According to PBEsol ΔSCF on r2SCAN geometries, a defect pair of a vacancy on the O sublattice and H at an interstitial site (V_O–H_i) in wurtzite BeO (P63mc) (charge +1, atom: O with 4 Be at 1.58 to 1.68 Å, 2.7 Å from the defect) (remark: such values missed their lab check; the H fills the vacancy) has a core-level O 1s binding-energy shift (relative to the perfect crystal) of 0.78 eV.
According to DFT-r2SCAN, the Al-Sc compound Al3Sc (Pm-3m) (L1₂, (111) plane, [-1-12] shear direction, other stresses zero) (remark: past the first instability in r2SCAN) has a strain energy (at 21% shear strain) of 154.6 meV/atom, a strain energy (at 24.5% shear strain) of 197.6 meV/atom, a strain energy (at 28% shear strain) of 242.7 meV/atom, a strain energy (at 31.5% shear strain) of 289.3 meV/atom and a strain energy (at 35% shear strain) of 335.8 meV/atom.
According to DFT-HSE06, a defect pair of a Ga atom occupying a Hf lattice site and an Y atom occupying a Hf lattice site (Ga_Hf–Y_Hf) in HfZrO4 (hafnium zirconium oxide) (Pc) (polar orthorhombic phase, Hf and Zr in alternate (001) planes, charge -1, spin 1/2, about C1 symmetry, nucleus: Y with 7 O at 2.15 to 2.52 Å, part of the defect, 2.52 Å from the atom with the most spin) (remark: a lower, rearranged state exists) has a net spin on the atom (in its Voronoi cell) of 0.002 electrons, a net p spin on the atom (in its PAW sphere) of 0.003 electrons, a net d spin on the atom (in its PAW sphere) of -0.001 electrons and a net f spin on the atom (in its PAW sphere) of 0.002 electrons.
At the LAK ΔSCF on r2SCAN geometries level, an O atom (of a hydroxyl; neighbours Ga at 1.85 Å (which has 4 O), Zn at 2.13 Å (5 O); H at 0.981 Å; 0.98 Å from the defect) at interstitial H (charge -1; as a hydroxyl; nearest metals Ga at 2.3 Å, Ga at 2.5 Å, Ga at 2.6 Å, Zn at 2.7 Å and Ga at 2.9 Å) in amorphous gallium-zinc oxide (5:1 Ga:Zn) (remark: a learned potential made the glass; metals trap two of the electrons; without the cell's charged background, about 0.2 eV higher per unit of positive charge) shows a core-level O 1s binding-energy shift (relative to its element's mean in the defect-free film) of 0.83 eV.
At the HSE06-D3(BJ) on r2SCAN+rVV10 geometries level, a bilayer of WSSe (S-W-Se from the bottom) on WSSe (Se-W-S from the bottom) midway between AbA BcB and AbA CaC stacking (at +4% biaxial strain, sites lettered from the bottom, anions in capitals) (remark: not checked against measurements; sensitive to the layer spacing, which this method didn't relax) shows an energy relative to AbA BcB stacking of 29.19 meV per unit cell.
According to LDA on r2SCAN+rVV10 geometries, a vacuum-separated Hf0.5Zr0.5O2 (-111) slab containing 6 cation layers and constructed from the monoclinic structure (space group P21/c) (alternating Hf and Zr layers, bare, 2 Ga and 1 V_O per 44 Å² cell with Ga substituted for Hf, dopants in the second cation layer) (remark: the same calculation in r2SCAN+rVV10 missed its lab check; includes a move of the O vacancy to the surface) has a segregation energy from the film's middle (negative if favorable) of -0.367 eV per Ga.
At the RPBE on r2SCAN geometries level, Sb_i in amorphous Ta4N (largest interstitial voids as initial sites, relaxed, arithmetic mean over sites) (remark: not checked against measurements; a learned potential made the glass; the glass settled further at some sites) shows a solution energy (against bulk Sb) of 0.05 eV.
According to RPBE//rev-vdW-DF2, the reaction SiF2* → SiF* + F* on Si-terminated HfSi(210) (axes b < c < a) (remark: not checked against measurements) has a reaction energy (each species adsorbed separately) of 0.00 eV.
At the DFT-r2SCAN level, Br_Se-doped wurtzite CdSe (P63mc, 1.39% of Se sites, 2.4×10²⁰ cm⁻³) (neutral dopants in a periodic supercell, lattice constants fixed at the undoped r2SCAN+rVV10 values, without SOC) (remark: the same calculation in HSE06 missed its lab check) shows a calculated change in the band gap (undoped host with as many electrons in jellium) of -0.007 eV, a rise of the absorption edge (undoped host with as many electrons in jellium) of 0.900 eV, an optical effective mass (undoped host with as many electrons in jellium) of 0.260 m_e and a unscreened plasma energy (undoped host with as many electrons in jellium) of 1.14 eV.
According to transition-state theory with Eckart tunneling on CCSD(T)//ωB97X-D3(BJ), the gas-phase reaction In(CH3)I2 + HI → InI3 + CH4 (remark: the same calculation in ωB97M-V missed its lab check on rates; its basis overbinds saddles with such heavy atoms, so the barrier is probably too low) has a log10 of the rate constant in cm³ molecule⁻¹ s⁻¹ (100 °C, high-pressure limit) of -20.1, a log10 of the rate constant in cm³ molecule⁻¹ s⁻¹ (200 °C, high-pressure limit) of -18.8, a log10 of the rate constant in cm³ molecule⁻¹ s⁻¹ (300 °C, high-pressure limit) of -17.9 and a log10 of the rate constant in cm³ molecule⁻¹ s⁻¹ (400 °C, high-pressure limit) of -17.3.
According to DFT-r2SCAN, an unsupported Ø 0.63 nm nanowire with [100] axial orientation, made of Cu-Al compound Cu3Al (Pmmn) (11-atom periodic unit of composition Al3Cu8, a shorter than b) has a share of the bulk's bonds lost in the ideal cut (bonds of up to 3.08 Å) of 39 % and a share of undercoordinated atoms in the ideal cut of 100 %.
According to r2SCAN molecular dynamics, a knocked-on carbon atom in SiC (P63mc) (4H structure, 0 K, supercell of 192 atoms, struck atom 4-fold coordinated by Si on one of the symmetry-distinct sites, initial kinetic energy 97.2 eV, directed ≈3° from [000-1] and 3° from the line to a bonded atom, aimed 0.1 Å wide of the Si atom 1.9 Å down the path, one simulation) has a kinetic energy of the struck atom (at 271.62 fs) of 0.50 eV and a kinetic energy of the struck atom (at 404.99 fs) of 0.88 eV.
At the r2SCAN+rVV10 level, a surface Ti atom (bonded to 5 N, and to I of the adsorbate; 0.1 Å below the adsorbate-free surface's top heavy atom; one of 2 alike) beside the adsorbed product of the step SiH2I2 → SiH2I* + I* on bare TiN(100) surface (surface concentration Γ = 0.86 nm⁻²) (remark: the program warned about the relaxation's electronic state; the product may have lower forms) shows a shortest bond length Ti-N of 2.07 Å, a longest bond length Ti-N of 2.13 Å and a bond length Ti-I (to the adsorbate) of 3.01 Å.
At the harmonic transition-state theory on rev-vdW-DF2 level, the reaction Ru(C2H5)Cp(CO)2* → Ru(C2H4)Cp(CO)2* + H* on Ru(0001) (remark: this method missed its lab check on barriers; a ligand is bound by another atom than usual; an adsorbate's ring lies on the surface, and has nearly left its metal) shows a log10 of the backward rate constant in s⁻¹ (300 °C, per site at unit coverages) of -6.8.
At the DD-PBE0 on HSE06 geometries level, an In atom occupying a Hf lattice site (In_Hf) in ferroelectric orthorhombic HfO2 (charge -2, spin 1/2, about C1 symmetry, nucleus: O with 3 Hf at 2.08 to 2.17 Å, 2.53 Å from the atom with the most spin) (remark: this charge is never the stable one; the electron may be partly the host's own; the sign means little, as η is near 1) shows a quadrupole coupling eQVzz/h of ¹⁷O of -1.31 MHz.
At the DFT-r2SCAN level, an O atom (bonded to 4 In; 3.24 Å from the defect) at interstitial H (charge -1; as H on metal; nearest metals In at 1.8 Å, Zn at 2.1 Å, Ga at 2.7 Å, Zn at 3.1 Å and Ga at 3.5 Å) in amorphous indium gallium zinc oxide with an atomic ratio of In:Ga:Zn = 3:2:1 (remark: not checked against measurements; a learned potential made the glass; usually not the lowest form at this charge; without the cell's charged background, about 0.2 eV higher per unit of positive charge; with the core hole its sign may differ) shows an initial-state O 1s binding-energy shift (relative to its element's mean in the defect-free film) of -0.20 eV and an initial-state O 1s binding-energy shift (relative to the same atom without the defect) of -0.12 eV.
According to r2SCAN on HSE06 geometries, a defect pair of a C atom occupying an O lattice site and a Ge atom occupying a Zr lattice site (C_O–Ge_Zr) in monoclinic ZrO2 (charge -1, spin 1/2, on the O site with 4 Zr at a mean 2.21 Å, about C1 symmetry, nucleus: Zr with 6 O at 2.07 to 2.29 Å and 1 C at 2.50 Å, 2.5 Å from the atom with the most spin) (remark: this charge is never the stable one; the isotropic part lacks core polarization; in a test radical the isotropic part was over 25% off the all-electron value) has an axial ⁹¹Zr hyperfine coupling b (A∥ = a + 2b) of -1.81 MHz.
At the DFT-HSE06 level, a defect pair of a Ga atom occupying an Al lattice site and a vacancy on the N sublattice (Ga_Al–V_N) in wurtzite AlN (charge -2, spin 1/2, about Cs symmetry, nucleus: Al with 3 N at 1.94 to 1.96 Å, 2.71 Å from the atom with the most spin, mean of 2 alike) shows a quadrupole coupling eQVzz/h of ²⁷Al of 6.52 MHz, a field-gradient asymmetry η of 0.87, a net spin on the atom (in its Voronoi cell) of 0.178 electrons, a net s spin on the atom (in its PAW sphere) of 0.036 electrons, a net p spin on the atom (in its PAW sphere) of 0.041 electrons and a net d spin on the atom (in its PAW sphere) of 0.006 electrons.
At the harmonic transition-state theory on r2SCAN+rVV10//rev-vdW-DF2 level, the reaction Ir(C2H4)2(acac)* → Ir(CH3C(O)CC(CH3)O)(C2H4)2* + H* on Ir(211) precovered with 4.4 Al per nm² (1.82 nm² cell, acac: acetylacetonate) (remark: the same calculation in rev-vdW-DF2 missed its lab check on clean surfaces' barriers; an adsorbed state may be short-lived; the barrier may be far too high, as the path may not begin at the reactant's lowest pose; may be too fast, as any rise to the separated fragments isn't counted) shows a log10 of the forward rate constant in s⁻¹ (200 °C) of 8.2, a log10 of the forward rate constant in s⁻¹ (300 °C) of 9.2 and a log10 of the forward rate constant in s⁻¹ (400 °C) of 10.0.
At the DFT-r2SCAN level, a Ga atom (bonded to 4 O; 3.93 Å from the defect) at interstitial H (charge -1; as H on metal; nearest metals Zn at 1.7 Å, Ga at 1.8 Å, Zn at 3.1 Å, Zn at 3.2 Å and Ga at 3.2 Å) in amorphous gallium-zinc oxide (1:1 Ga:Zn) (remark: such values missed their lab check; a learned potential made the glass; usually not the lowest form at this charge) shows a quadrupole coupling C_Q of ⁷¹Ga of 23.4 MHz and a field-gradient asymmetry η of 0.33.
According to DFT-r2SCAN, HfB2 (hafnium boride) (P6/mmm) (AlB2-type crystal, [1-100] shear loading on (0001), cell otherwise free to relax) has a volume change (at 21% shear strain) of 4.9 %.
At the G0W0@ωB97X-D3(BJ)//ωB97X-D3(BJ) level, gaseous WCl5(NHMe) (name: pentachloro(methylamido)tungsten) (remark: not checked against measurements) shows a binding energy of occupied level 7 (counted from the highest, with levels of like energy grouped) of 12.9 eV, a binding energy of occupied level 8 (counted from the highest, with levels of like energy grouped) of 12.9 eV, a binding energy of occupied level 9 (counted from the highest, with levels of like energy grouped) of 13.3 eV, a binding energy of occupied level 10 (counted from the highest, with levels of like energy grouped) of 13.6 eV, a binding energy of occupied level 11 (counted from the highest, with levels of like energy grouped) of 14.0 eV and a binding energy of occupied level 12 (counted from the highest, with levels of like energy grouped) of 14.5 eV.
At the LAK ΔSCF on r2SCAN geometries level, an O atom (neighbours Ga at 1.84 Å (which has 4 O), Ga at 1.85 Å (4 O), Ga at 2.10 Å (4 O); 2.41 Å from the defect) at interstitial H (charge -1; as H on metal; nearest metals Ga at 1.6 Å, Zn at 1.8 Å, Ga at 2.9 Å, Ga at 3.2 Å and Zn at 3.2 Å) in amorphous gallium-zinc oxide (2:1 Ga:Zn) (remark: not checked against measurements; a learned potential made the glass; usually not the lowest form at this charge; without the cell's charged background, about 0.2 eV higher per unit of positive charge) shows a core-level O 1s binding-energy shift (relative to its element's mean in the defect-free film) of -0.24 eV.
According to r2SCAN on HSE06 geometries, a Hf atom occupying a Mg lattice site (Hf_Mg) in MgO (magnesium oxide) (Fm-3m) (charge 0, spin 1, approx. C2h) has a net spin on all the Hf atoms of 1.07 electrons, a net spin on all the Mg atoms of 0.31 electrons and a net spin on all the O atoms of 0.63 electrons.